Simulation summary

r²SCAN gives InGaAl2P4 in Amm2, orthorhombic a lattice parameter a of 3.941 Å, a lattice parameter b of 7.896 Å, a cell length c of 11.13 Å, a crystal density of 3.475 g/cm3 and a mean NN distance of 2.384 Å.
r²SCAN predicts that TaGe2 in P6_222, hexagonal (at 5 GPa) has a lattice parameter a of 4.913 Å, a cell length c of 6.703 Å, a crystal density of 11.60 g/cm3, a mean NN distance of 2.639 Å, a min. Ge–1NN distance of 2.632 Å and a d_max from Ge to its first coordination shell of 2.864 Å. Experiment gives TaGe2 (CrSi2 type, P6222) at ambient pressure a = 4.948 Å and a density of 11.28 g/cm³ (pycnometric).
HSE06 predicts that CdMg2S2Se in R3m, rhombohedral has a lattice parameter a of 4.120 Å, a cell length c of 30.30 Å, a crystal density of 3.401 g/cm3, a mean NN distance of 2.503 Å, a min. Mg–1NN distance of 2.459 Å and a d_max from Mg to its first coordination shell of 2.582 Å.
r²SCAN predicts that NiCo2SiGe in P-6m2, hexagonal has a lattice parameter a of 3.753 Å, a cell length c of 4.920 Å, a crystal density of 7.670 g/cm3, a mean NN distance of 2.333 Å, a min. Ge–1NN distance of 2.460 Å and a d_max from Ge to its first coordination shell of 2.486 Å.